Computed values

Formula, System, Method, Remark, ETS − EIS [eV]
Si dangling bond backed by two O and one Si near the SiO2/Si(111) interface, "1.4 Å into the amorphous SiO2 from interface 1, total charge 0, reaction: Si-H → bare Si + H in a nearby bond", DFT-HSE06, one path at one site in one model; this method missed its lab check, 3.44